First-principles data

* Sr4CoTiO8 in Cmmm, no. 65: r²SCAN+U hole effective mass along b 1.7 m₀, hole eff. mass (a direction) 2.7 m₀, m_h* (∥ c) 6.2 m₀
* C12H16O6 in P-1, no. 2: r²SCAN+rVV10 hole eff. mass (a direction) 2.2 m₀, hole effective mass at 20° from [01−1] 43 m₀